Formula	Symmetry	Functional	Result
AlFeSr2O6	Fm-3m, no. 225	r²SCAN+U	EFG tensor eigenvalue Vzz for Sr 0.02 ×10²¹ V/m²; EFG tensor eigenvalue Vzz for Fe -0.10 ×10²¹ V/m²; ηQ(Fe) 0.00; EFG tensor eigenvalue Vzz for Al -0.01 ×10²¹ V/m²; EFG tensor eigenvalue Vzz for O 11.9 ×10²¹ V/m²; ηQ(O) 0.00
Cr2FeSe4	C2/m, no. 12	DFT (r2SCAN)	EFG tensor eigenvalue Vzz for Fe -14.3 ×10²¹ V/m²; ηQ(Fe) 0.16; EFG tensor eigenvalue Vzz for Cr -0.91 ×10²¹ V/m²; ηQ(Cr) 0.08; magnitude of CQ(Cr) 3.31 MHz; highest-frequency Cr NQR line 1.66 MHz
GaPd2La	Pnma, no. 62	DFT (r2SCAN)	EFG tensor eigenvalue Vzz for La 5.99 ×10²¹ V/m²; ηQ(La) 0.42; magnitude of CQ(La) 29.8 MHz; highest-frequency La NQR line 6.27 MHz; EFG tensor eigenvalue Vzz for Pd -8.38 ×10²¹ V/m²; ηQ(Pd) 0.92
NiYSrO4	I4mm, no. 107	r²SCAN+U	EFG tensor eigenvalue Vzz for Sr -3.65 ×10²¹ V/m²; ηQ(Sr) 0.00; magnitude of CQ(Sr) 26.9 MHz; highest-frequency Sr NQR line 4.49 MHz; EFG tensor eigenvalue Vzz for Y -8.66 ×10²¹ V/m²; ηQ(Y) 0.00
CoSnS2O8	P-1, no. 2	r²SCAN+U	EFG tensor eigenvalue Vzz for Co 8.61 ×10²¹ V/m²; ηQ(Co) 0.74; magnitude of CQ(Co) 87.5 MHz; highest-frequency Co NQR line 17.6 MHz; EFG tensor eigenvalue Vzz for Sn -7.53 ×10²¹ V/m²; ηQ(Sn) 0.08
PbKPSe4	P21/m, no. 11	r²SCAN+rVV10	EFG tensor eigenvalue Vzz for P 0.78 ×10²¹ V/m²; ηQ(P) 0.41
Hg5N4	C2/m, no. 12	r²SCAN+rVV10	EFG tensor eigenvalue Vzz for N -11.3 ×10²¹ V/m²; ηQ(N) 0.00; magnitude of CQ(N) 5.58 MHz; highest-frequency N NQR line 4.20 MHz
Ca3AsP	P21/c, no. 14	r²SCAN+rVV10	EFG tensor eigenvalue Vzz for As -2.88 ×10²¹ V/m²; ηQ(As) 0.62; magnitude of CQ(As) 21.6 MHz; highest-frequency As NQR line 11.5 MHz; EFG tensor eigenvalue Vzz for P 2.15 ×10²¹ V/m²; ηQ(P) 0.52